DFT results

Within hybrid DFT (HSE06), vanadium (V, which isn't a vacancy) on Si's site next to interstitial H in 4H-SiC (P63mc) is found to have a (-1/-2) thermodynamic transition level above the valence band edge of 2.51 eV and a (-1/-2) thermodynamic transition level below the conduction band edge of 0.63 eV.